Simulation summary

| Formula | Space group | Method | Electron effective mass [m_e] |
|---|---|---|---|
| Zn2YLaCs2Te6 | C2/m | DFT (PBE) | 0.35 |